Computed values

Li4Ca(BO3)2 in Pnnm; r2SCAN meta-GGA; 1D u_rms(Li) at 298 K: 0.115 Å; 1D u_rms(Ca) at 298 K: 0.084 Å; 1D u_rms(B) at 298 K: 0.081 Å; 1D u_rms(O) at 298 K: 0.093 Å
Ba2Cu(OH)6 (barium hexahydroxocuprate(II)) in P21/c; r2SCAN meta-GGA; upper limit of the phonon spectrum: 3719 cm^-1; highest LO phonon frequency at Γ: 3719 cm^-1; DOS-weighted average phonon frequency ωav: 831 cm^-1; Debye characteristic temperature from the first moment of the phonon spectrum: 1595 K; largest gap in the vibrational density of states (VDOS): 2334 cm^-1; zero-point energy correction: 154.6 meV/atom